Calculated properties

HSE06+D3(BJ) gives Ca₂CuZn (R3m) a ΔE_f of -0.05 eV atom⁻¹.